First-principles data

Task: estimate the r²SCAN result for Pb2GaNbO6 [Cm].
Answer: effective hole mass m$_h$* along the direction of largest mass 1.66 m_0, energy separation between the highest and second-highest valence bands at the VBM k-point 0.66 eV, minimum energy separation to the next conduction band for states near the CBM 0.30 eV, smallest separation ΔE$_{min}$ to the next band for near-edge hole states 0.23 eV, splitting between the spin-up and spin-down conduction band minima 0.00 eV and magnitude of the exchange splitting of the valence band edge 0.00 eV

Task: estimate the r²SCAN+rVV10 result for monoclinic Ca$_3$Ga$_2$As$_4$ [C2/c, No. 15].
Answer: effective hole mass m$_h$* along the direction of largest mass 0.51 m_0, energy separation between the highest and second-highest valence bands at the VBM k-point 0.58 eV, minimum energy separation to the next conduction band for states near the CBM 0.12 eV, smallest separation ΔE$_{min}$ to the next band for near-edge hole states 0.52 eV, splitting between the spin-up and spin-down conduction band minima 0.00 eV and magnitude of the exchange splitting of the valence band edge 0.00 eV

Task: estimate the r²SCAN+rVV10 result for tetragonal Tl$_4$SeCl$_2$ [I-42d, No. 122].
Answer: effective hole mass m$_h$* along the direction of largest mass 2.55 m_0, energy separation between the highest and second-highest valence bands at the VBM k-point 0.00 eV, minimum energy separation to the next conduction band for states near the CBM 0.55 eV, smallest separation ΔE$_{min}$ to the next band for near-edge hole states 0.00 eV and mean effective mass m* of the heavier charge carrier 0.85 m_0

Q: What does r²SCAN give for pyrargyrite (Ag$_3$SbS$_3$)?
A: The effective hole mass m$_h$* along the direction of largest mass is 0.94 m_0, the energy separation between the highest and second-highest valence bands at the VBM k-point is 1.26 eV, the minimum energy separation to the next conduction band for states near the CBM is 0.45 eV, the smallest separation ΔE$_{min}$ to the next band for near-edge hole states is 1.11 eV and the mean effective mass m* of the heavier charge carrier is 0.53 m_0.

Q: What does r²SCAN+rVV10 give for AsTeI [P3m1]?
A: The effective hole mass m$_h$* along the direction of largest mass is 0.95 m_0, the energy separation between the highest and second-highest valence bands at the VBM k-point is 0.73 eV, the minimum energy separation to the next conduction band for states near the CBM is 0.32 eV, the smallest separation ΔE$_{min}$ to the next band for near-edge hole states is 0.60 eV and the mean conduction-band effective mass parallel to the layers is 0.47 m_0.

Q: What does r²SCAN+rVV10 give for tetragonal ZnB₂Se₄ [No. 82]?
A: The effective hole mass m$_h$* along the direction of largest mass is 0.84 m_0, the m*$_{DOS}$,h is 2.70 m_0, the energy separation between the highest and second-highest valence bands at the VBM k-point is 0.00 eV and the smallest separation ΔE$_{min}$ to the next band for near-edge hole states is 0.00 eV.

Q: What does r²SCAN give for tetragonal double perovskite Sr$_2$GaSbO$_6$?
A: The effective hole mass m$_h$* along the direction of largest mass is 2.62 m_0, the energy separation between the highest and second-highest valence bands at the VBM k-point is 0.00 eV, the minimum energy separation to the next conduction band for states near the CBM is 3.89 eV, the smallest separation ΔE$_{min}$ to the next band for near-edge hole states is 0.00 eV, the splitting between the spin-up and spin-down conduction band minima is 0.00 eV and the magnitude of the exchange splitting of the valence band edge is 0.00 eV.

Q: What does r²SCAN+rVV10 give for monoclinic BiPtNbO$_5$ [Pm, No. 6]?
A: The effective hole mass m$_h$* along the direction of largest mass is 23.52 m_0, the m*$_{DOS}$,h is 3.92 m_0, the energy separation between the highest and second-highest valence bands at the VBM k-point is 0.75 eV and the smallest separation ΔE$_{min}$ to the next band for near-edge hole states is 0.64 eV.

Q: What does r²SCAN give for orthorhombic YAlGeO$_5$ [Pbam, No. 55]?
A: The effective hole mass m$_h$* along the direction of largest mass is 18.46 m_0, the energy separation between the highest and second-highest valence bands at the VBM k-point is 0.03 eV, the minimum energy separation to the next conduction band for states near the CBM is 0.46 eV, the smallest separation ΔE$_{min}$ to the next band for near-edge hole states is 0.00 eV, the splitting between the spin-up and spin-down conduction band minima is 0.00 eV and the magnitude of the exchange splitting of the valence band edge is 0.00 eV.

Q: What does r²SCAN give for orthorhombic LaBi$_2$TaO$_7$ [Imma, No. 74]?
A: The effective hole mass m$_h$* along the direction of largest mass is 17.18 m_0, the energy separation between the highest and second-highest valence bands at the VBM k-point is 0.38 eV, the minimum energy separation to the next conduction band for states near the CBM is 0.10 eV, the smallest separation ΔE$_{min}$ to the next band for near-edge hole states is 0.25 eV, the splitting between the spin-up and spin-down conduction band minima is 0.00 eV and the magnitude of the exchange splitting of the valence band edge is 0.00 eV.

Q: What does r²SCAN+rVV10 give for orthorhombic Ag$_2$ZnI$_4$ [Pmn2$_1$, No. 31]?
A: The effective hole mass m$_h$* along the direction of largest mass is 2.06 m_0, the energy separation between the highest and second-highest valence bands at the VBM k-point is 0.08 eV, the minimum energy separation to the next conduction band for states near the CBM is 0.73 eV, the smallest separation ΔE$_{min}$ to the next band for near-edge hole states is 0.00 eV, the maximum electron or hole effective mass over all directions is 2.06 m_0 and the maximum DOS mass m$_d$* of the two carrier types is 1.48 m_0.

Task: estimate the r²SCAN+rVV10 result for trigonal ordered SiI$_{0.5}$Br$_{0.5}$ [P3m1, No. 156].
Answer: effective hole mass m$_h$* along the direction of largest mass 2.38 m_0, energy separation between the highest and second-highest valence bands at the VBM k-point 0.00 eV, minimum energy separation to the next conduction band for states near the CBM 1.07 eV, smallest separation ΔE$_{min}$ to the next band for near-edge hole states 0.00 eV and mean in-plane effective mass of holes m$_h$* 0.81 m_0

Q: What does r²SCAN give for tetragonal CrSI [P4$_2$/mmc, No. 131]?
A: The effective hole mass m$_h$* along the direction of largest mass is 3.84 m_0, the energy separation between the highest and second-highest valence bands at the VBM k-point is 0.50 eV, the minimum energy separation to the next conduction band for states near the CBM is 0.07 eV and the smallest separation ΔE$_{min}$ to the next band for near-edge hole states is 0.18 eV.

Task: estimate the r²SCAN+rVV10 result for tetragonal KAg$_2$PS$_4$ [I-42m, No. 121].
Answer: effective hole mass m$_h$* along the direction of largest mass 0.64 m_0, energy separation between the highest and second-highest valence bands at the VBM k-point 1.16 eV, smallest direct gap between the first and second conduction bands near the band edge 1.72 eV and smallest separation ΔE$_{min}$ to the next band for near-edge hole states 1.01 eV

Q: What does r²SCAN give for orthorhombic SrSi$_6$N$_8$ [Imm2, No. 44]?
A: The effective hole mass m$_h$* along the direction of largest mass is 7.15 m_0, the energy separation between the highest and second-highest valence bands at the VBM k-point is 0.65 eV, the minimum energy separation to the next conduction band for states near the CBM is 1.21 eV, the smallest separation ΔE$_{min}$ to the next band for near-edge hole states is 0.43 eV, the splitting between the spin-up and spin-down conduction band minima is 0.00 eV and the magnitude of the exchange splitting of the valence band edge is 0.00 eV.

Q: What does r²SCAN+rVV10 give for trigonal Zn$_2$P$_2$Se$_6$ [P-31m, No. 162]?
A: The effective hole mass m$_h$* along the direction of largest mass is 1.84 m_0, the energy separation between the highest and second-highest valence bands at the VBM k-point is 0.80 eV, the minimum energy separation to the next conduction band for states near the CBM is 1.02 eV, the smallest separation ΔE$_{min}$ to the next band for near-edge hole states is 0.55 eV, the splitting between the spin-up and spin-down conduction band minima is 0.00 eV and the magnitude of the exchange splitting of the valence band edge is 0.00 eV.

Q: What does r²SCAN+rVV10 give for cubic YCr$_2$Ga [Fm-3m, No. 225]?
A: The effective hole mass m$_h$* along the direction of largest mass is 0.78 m_0, the energy separation between the highest and second-highest valence bands at the VBM k-point is 0.00 eV, the minimum energy separation to the next conduction band for states near the CBM is 0.54 eV and the smallest separation ΔE$_{min}$ to the next band for near-edge hole states is 0.00 eV.

Task: estimate the r²SCAN result for monoclinic In$_2$S$_2$Br [C2/m, No. 12].
Answer: effective hole mass m$_h$* along the direction of largest mass 12.39 m_0, energy separation between the highest and second-highest valence bands at the VBM k-point 0.10 eV, minimum energy separation to the next conduction band for states near the CBM 0.65 eV, smallest separation ΔE$_{min}$ to the next band for near-edge hole states 0.02 eV and r²SCAN mean in-plane hole mass 1.60 m_0

Q: What does r²SCAN+rVV10 give for hexagonal ordered Ge$_{0.5}$Si$_{0.5}$As [P6$_3$/mmc, No. 194]?
A: The effective hole mass m$_h$* along the direction of largest mass is 0.868 m_0, the energy separation between the highest and second-highest valence bands at the VBM k-point is 0.89 eV, the mean effective mass m* of the heavier charge carrier is 0.28 m_0 and the contrast in directionality between electrons and holes is 8.6.

Q: What does r²SCAN give for kyanite-type Al$_2$GeO$_5$ [P-1, No. 2]?
A: The effective hole mass m$_h$* along the direction of largest mass is 7.38 m_0, the energy separation between the highest and second-highest valence bands at the VBM k-point is 0.30 eV, the minimum energy separation to the next conduction band for states near the CBM is 1.76 eV, the smallest separation ΔE$_{min}$ to the next band for near-edge hole states is 0.07 eV, the splitting between the spin-up and spin-down conduction band minima is 0.00 eV and the magnitude of the exchange splitting of the valence band edge is 0.00 eV.

Task: estimate the r²SCAN result for MgAs2O4 [P21/c].
Answer: effective hole mass m$_h$* along the direction of largest mass 13.71 m_0, energy separation between the highest and second-highest valence bands at the VBM k-point 0.09 eV, minimum energy separation to the next conduction band for states near the CBM 0.00 eV, smallest separation ΔE$_{min}$ to the next band for near-edge hole states 0.00 eV, splitting between the spin-up and spin-down conduction band minima 0.00 eV and magnitude of the exchange splitting of the valence band edge 0.00 eV

Task: estimate the r²SCAN+rVV10 result for ReGaSi [P4/nmm].
Answer: effective hole mass m$_h$* along the direction of largest mass 28.83 m_0, energy separation between the highest and second-highest valence bands at the VBM k-point 0.12 eV, minimum energy separation to the next conduction band for states near the CBM 1.47 eV, smallest separation ΔE$_{min}$ to the next band for near-edge hole states 0.06 eV, mean effective mass m* of the heavier charge carrier 0.51 m_0 and contrast in directionality between electrons and holes 15.5

Task: estimate the r²SCAN+rVV10 result for orthorhombic In$_2$Te$_3$ [Pmmn, No. 59].
Answer: effective hole mass m$_h$* along the direction of largest mass 13.84 m_0, energy separation between the highest and second-highest valence bands at the VBM k-point 0.07 eV, minimum energy separation to the next conduction band for states near the CBM 0.20 eV, smallest separation ΔE$_{min}$ to the next band for near-edge hole states 0.00 eV and mean in-plane effective mass of holes m$_h$* 0.46 m_0
Measurements on In2Te3 (α, cubic, F-43m) find a hole mass of 1.1 m_e.

Task: estimate the r²SCAN result for tetragonal LiGaO$_2$ [I-42d, No. 122].
Answer: effective hole mass m$_h$* along the direction of largest mass 2.42 m_0, energy separation between the highest and second-highest valence bands at the VBM k-point 0.00 eV, minimum energy separation to the next conduction band for states near the CBM 3.02 eV, smallest separation ΔE$_{min}$ to the next band for near-edge hole states 0.00 eV, splitting between the spin-up and spin-down conduction band minima 0.00 eV and magnitude of the exchange splitting of the valence band edge 0.00 eV

Q: What does r²SCAN+rVV10 give for orthorhombic V$_2$O$_5$ [Pmmn, No. 59]?
A: The effective hole mass m$_h$* along the direction of largest mass is 13.34 m_0, the energy separation between the highest and second-highest valence bands at the VBM k-point is 0.01 eV, the minimum energy separation to the next conduction band for states near the CBM is 0.00 eV and the smallest separation ΔE$_{min}$ to the next band for near-edge hole states is 0.00 eV.

Task: estimate the r²SCAN+rVV10 result for Li2PbGeS4 [I-42m].
Answer: effective hole mass m$_h$* along the direction of largest mass 0.88 m_0, energy separation between the highest and second-highest valence bands at the VBM k-point 0.85 eV, minimum energy separation to the next conduction band for states near the CBM 0.28 eV and smallest separation ΔE$_{min}$ to the next band for near-edge hole states 0.16 eV

Task: estimate the r²SCAN result for tetragonal NaPbSeBr [P4/nmm, No. 129] (remark: or more).
Answer: effective hole mass m$_h$* along the direction of largest mass 50 m_0

Task: estimate the r²SCAN+rVV10 result for rhombohedral YGaS$_3$ [R3m, No. 160].
Answer: effective hole mass m$_h$* along the direction of largest mass 8.94 m_0, energy separation between the highest and second-highest valence bands at the VBM k-point 0.00 eV, minimum energy separation to the next conduction band for states near the CBM 2.84 eV, smallest separation ΔE$_{min}$ to the next band for near-edge hole states 0.00 eV, splitting between the spin-up and spin-down conduction band minima 0.00 eV and magnitude of the exchange splitting of the valence band edge 0.00 eV

Task: estimate the r²SCAN+rVV10 result for CsMnBi [P4/nmm].
Answer: effective hole mass m$_h$* along the direction of largest mass 38.51 m_0, energy separation between the highest and second-highest valence bands at the VBM k-point 0.00 eV, minimum energy separation to the next conduction band for states near the CBM 0.00 eV and smallest separation ΔE$_{min}$ to the next band for near-edge hole states 0.00 eV

Task: estimate the r²SCAN+rVV10 result for rhombohedral PbSb$_2$S$_4$ [R-3m, No. 166].
Answer: effective hole mass m$_h$* along the direction of largest mass 0.76 m_0, energy separation between the highest and second-highest valence bands at the VBM k-point 1.02 eV, minimum energy separation to the next conduction band for states near the CBM 0.72 eV, smallest separation ΔE$_{min}$ to the next band for near-edge hole states 0.43 eV and mean effective mass m* of the heavier charge carrier 0.75 m_0

Task: estimate the r²SCAN result for monoclinic SbAsO$_4$ [P2$_1$/m, No. 11].
Answer: effective hole mass m$_h$* along the direction of largest mass 6.73 m_0, energy separation between the highest and second-highest valence bands at the VBM k-point 0.00 eV, minimum energy separation to the next conduction band for states near the CBM 0.00 eV and smallest separation ΔE$_{min}$ to the next band for near-edge hole states 0.00 eV

Q: What does r²SCAN give for rhombohedral LiZnF$_3$ [R3c, No. 161]?
A: The effective hole mass m$_h$* along the direction of largest mass is 3.43 m_0, the m*$_{DOS}$,h is 14.39 m_0, the energy separation between the highest and second-highest valence bands at the VBM k-point is 0.00 eV and the smallest separation ΔE$_{min}$ to the next band for near-edge hole states is 0.00 eV.